{"formula": "KNbSe3", "sg": "R-3, no. 148", "xc": "GGA-PBEsol", "remark": "doubtful", "static dielectric constant": 15.8}
{"formula": "Al5P2Sb2As", "sg": "P1", "xc": "GGA-PBEsol", "static dielectric constant": 12.3}
{"formula": "Al2Ga3N3O3", "sg": "Pmm2, no. 25", "xc": "r²SCAN+D3(BJ)", "static dielectric constant": 8.6}
{"formula": "ordered Mg0.6Zn0.4Se", "sg": "I-4m2, no. 119", "xc": "GGA-PBEsol", "static dielectric constant": 8.4}
{"formula": "YCuSTe", "sg": "R-3m, no. 166", "xc": "r²SCAN+D3(BJ)", "static dielectric constant": 17.2}
{"formula": "ordered Al0.25In0.75O", "sg": "Amm2, no. 38", "xc": "PBEsol+D3(BJ)-ATM", "static dielectric constant": 10.3}
{"formula": "Cs2AcLaTeS3", "sg": "Pm, no. 6", "case": "at the lattice parameters of Cs2AcLaSeS3", "xc": "r²SCAN", "static dielectric constant": 11.6}
{"formula": "Lu2SSeH2", "sg": "P-3m1", "xc": "GGA-PBEsol", "static dielectric constant": 15.9}